DFT results

DFT-LDA run on Ta3Al2C in P4132, no. 213, Al-site Tl, on 1 of 16 sublattice sites finished: calculated gap between the highest occupied and lowest unoccupied levels = 0.000 eV
GW (G0W0@r2SCAN) run on orthorhombic beryllium silicon nitride, Be-site Ge, on 1 of 8 sublattice sites finished: calculated gap between the highest occupied and lowest unoccupied levels = 2.775 eV
GGA-PBEsol run on BeZnTe2 in P3m1, no. 156, neutral antisite Zn on the Te sublattice (next to 1 Be and 3 Zn), supercell of 36 atoms finished: calculated gap between the highest occupied and lowest unoccupied levels = 0.142 eV
r2SCAN+D3(BJ) run on AsTe2 in P21, no. 4 finished: calculated gap between the highest occupied and lowest unoccupied levels = 0.064 eV
GFN1-xTB (tight binding) run on 21R-silicon carbide, Si-site Se (site 1 of 7), x_Se = 3.57% finished: calculated gap between the highest occupied and lowest unoccupied levels = 0.587 eV
optB88-vdW run on NiNbO4 in I41md, no. 109, neutral O vacancy (next to 1 Nb and 2 Ni), supercell of 36 atoms finished: calculated gap between the highest occupied and lowest unoccupied levels = 0.000 eV
MS-PBEl run on Cd4S3Te in P-4m2, Sb substituting for S (site 2 of 2), 1 in 12 finished: calculated gap between the highest occupied and lowest unoccupied levels = 0.000 eV
DFT-LDA run on ordered MoS1.75Te0.25 in Cm, no. 8, neutral S vacancy (site 4 of 7), supercell of 24 atoms finished: calculated gap between the highest occupied and lowest unoccupied levels = 0.139 eV
GGA-PBEsol run on KTl in P63/mmc, no. 194, Tl-site Pb (site 1 of 2), on 1 of 16 sublattice sites (remark: doubtful: the moment doesn't fit the electron count, so bands are partly filled on this k-mesh) finished: calculated gap between the highest occupied and lowest unoccupied levels = 0.000 eV
r²SCAN run on In3N2P in Cc finished: calculated gap between the highest occupied and lowest unoccupied levels = 0.000 eV
WC run on Mg4Pb8Se11I in P-3m1, no. 164 finished: calculated gap between the highest occupied and lowest unoccupied levels = 0.000 eV
HSE run on TaNiGa in F-43m, neutral Ni vacancy, 24-atom cell finished: calculated gap between the highest occupied and lowest unoccupied levels = 0.083 eV
HISS run on In2NAs in P1, no. 1 finished: calculated gap between the highest occupied and lowest unoccupied levels = 0.032 eV
DFT-LDA run on Al8P6AsSb in Amm2, no. 38, neutral interstitial Sb, supercell of 32 atoms finished: calculated gap between the highest occupied and lowest unoccupied levels = 0.000 eV
HSE run on 2H-copper aluminum oxide in P63/mmc, no. 194, Al-site Mn, on 1 of 8 sublattice sites (remark: doubtful: the cell's symmetry or starting geometry may have kept it from a lower structure) finished: calculated gap between the highest occupied and lowest unoccupied levels = 0.000 eV
HSEsol run on Ba3TiFe2O9 in P-3m1, no. 164, Fe-site Ga (site 3 of 3), on 1 of 4 sublattice sites finished: calculated gap between the highest occupied and lowest unoccupied levels = 1.360 eV, total magnetic moment per cell = 11 μB, highest spin moment of any atom = 4.208 μB
DD-r2SCANH run on ordered SrS0.25Se0.75 in P2/c, no. 13, Se-site Sb (site 3 of 3), on 1 of 12 sublattice sites finished: calculated gap between the highest occupied and lowest unoccupied levels = 1.471 eV, total magnetic moment per cell = 1 μB, highest spin moment of any atom = 0.551 μB
HSE run on chalcopyrite magnesium silicon phosphide, Mg-site Re, x_Re = 25% finished: calculated gap between the highest occupied and lowest unoccupied levels = 0.000 eV
r2SCANh run on Cs3GaP2 in P21/c, no. 14, Ga-site Si (site 1 of 2), on 1 of 8 sublattice sites finished: calculated gap between the highest occupied and lowest unoccupied levels = 0.898 eV, total magnetic moment per cell = 1 μB, highest spin moment of any atom = 0.134 μB
HSE run on MgV2ZrO6 in R3 finished: calculated gap between the highest occupied and lowest unoccupied levels = 2.230 eV, highest spin moment of any atom = 1.662 μB
r²SCAN run on PdBi2MnO6 in R3, Fe substituting for Mn, 1 in 4 (remark: not the ground state; doubtful: the cells may be in different spin or electronic states, so their differences needn't come from the stated change) finished: calculated gap between the highest occupied and lowest unoccupied levels = 0.000 eV
HSE run on SrGeN2 in I-42d, neutral Ge vacancy, 32-atom cell finished: calculated gap between the highest occupied and lowest unoccupied levels = 1.459 eV, total magnetic moment per cell = 4 μB, highest spin moment of any atom = 0.575 μB
HSE run on AgAlSnSe4 in Imma, no. 74, Se-site Sb (next to 1 Ag, 2 Al and 1 Sn), on 1 of 16 sublattice sites finished: calculated gap between the highest occupied and lowest unoccupied levels = 0.000 eV
HSE06+D3(BJ) run on SbSeCl in P21/m, no. 11, neutral antisite Se on the Sb sublattice, supercell of 24 atoms finished: calculated gap between the highest occupied and lowest unoccupied levels = 0.510 eV, total magnetic moment per cell = 1 μB, highest spin moment of any atom = 0.259 μB